## low-temperature germanium(IV) sulfide (Fdd2)
r2SCAN+rVV10 results
net magnetization: 0.00 Bohr magnetons per atom